DFT results

According to HSE06, Rh2Sb(100) (#62) (thickness t = 11.4 Å) has a N(E) within ~0.4 eV of E_F of 0.558 states/eV per atom. According to PBEsol, a sheet of Pb8S4Te3Se (remark: doubtful) has an electron affinity (EA) of 3.18 eV. According to HISS, Pd4S (tetrapalladium sulfide) (#114) has a computed energy gap of 0.00 eV. At the PBEsol level, Au substituting for Zn (site 1 of 3) in EuZn11 (I41/amd) (1 in 22) shows a N(E) within ~0.4 eV of E_F of 0.726 states/eV per atom, a spin polarisation near the Fermi level of 72.01 %, a cell spin magnetic moment of 13.82 μ_B and a largest atomic spin magnetic moment of 6.764 μ_B. According to r2SCAN, CoAu2AgIn (P3m1) has a ΔH_f of 0.08 eV per atom. At the PBEsol level, RbAmO2F2 (R-3m) (remark: without LO-TO splitting) shows a highest phonon wavenumber at q = 0 (without LO–TO splitting) of 751 cm-1. According to PBEsol, Ti3Hf2CN4(110) (#107) (thickness t = 4.4 Å) (remark: doubtful) has a N(E) within ~0.2 eV of E_F of 0.520 states/eV per atom. At the HSE06 level, a neutral Li vacancy in Li2HgHF6 (C2/m) (30-atom cell) shows a N(E) within ~0.4 eV of E_F of 0.219 states/eV per atom. According to r2SCAN+D3(BJ), Cl on the S site (site 5 of 5) in ordered SnS1.25Se0.25Te0.5 (#6) (1 out of 10) has a cell length a of 6.605 Å, a b of 3.821 Å, a unit-cell parameter c of 12.37 Å, a mean distance between the dopant and its 3 nearest neighbours of 2.813 Å and a volumetric strain based on volume per atom of 1.401 %. At the optB88-vdW level, a neutral Se antisite on the B site in Y5BSe4 (#87) (vs. pure elements, 40 atoms/cell) (remark: doubtful: it includes the strain energy of another functional's geometry) shows an E_form of -2.45 eV. According to PBEsol, ordered Na0.75Li0.25H3Si2O6 (#1) (remark: doubtful: the cell isn't fully relaxed) has a ΔH_f of -2.11 eV per atom. At the r2SCAN level, Al4NiPtRu2(11-20) (#166) (thickness t = 4.2 Å) shows an electron work function of 4.87 eV. According to PBEsol, Cs2IBr3F2 (I4mm) has an effective mass of electrons of 0.40 m_0. At the HSE06 level, Sr2Ni4SnAs3 (P-4m2) shows a N(E) within ~0.4 eV of E_F of 0.433 states/eV per atom. At the HSE06 level, the (11-20) surface of Lu2O2Se (lutetium oxyselenide) (#194) (thickness t = 7.4 Å) shows a computed energy gap of 3.17 eV. At the r2SCAN level, CuMgCa(10-10) (#189) (thickness t = 6.5 Å) shows an average nearest-neighbor distance of 2.824 Å, a film thickness t from the outermost nuclear positions of 5.218 Å and a closest atom–atom distance of 2.710 Å. At the DD-RSH-CAM level, vanadium on the Zr site in ZrGe2O6 (#15) (1 out of 4) (remark: doubtful) shows a computed largest E_g near the Fermi energy of 6.302 eV. According to PBEsol, Ni2LiIO6 (#146) has a largest atomic spin magnetic moment of 1.328 μ_B. At the SevenNet-0 (machine-learned potential) level, SrBa5S6 (#12) shows a Debye temperature from elastic constants of 209.5 K. At the HSE06 level, a neutral Ni vacancy in MgHfNi4 (F-43m) (24-atom cell, from the pure elements) (remark: doubtful: it includes the strain energy of another functional's geometry) shows an E_form of 1.74 eV. According to HSE06+D3(BJ), a neutral Sc vacancy (site 1 of 2) in Sc2BiSbTe6 (Cm) (30-atom cell, from the pure elements) (remark: doubtful: it includes the strain energy of another functional's geometry) has an E_form of 6.01 eV. At the HSE06 level, Al4GaCu7(001) (#2) (thickness t = 12.6 Å) shows a N(E) within ~0.2 eV of E_F of 0.254 states/eV per atom. At the LAK level, the (010) surface of AgBi2S3Cl (P21/m) (6.0 Å film) shows a computed minimum direct band gap of 1.316 eV. According to PBEsol, IrNaS2(11-20) (#164) (thickness t = 7.3 Å) has an ionisation energy of 4.50 eV.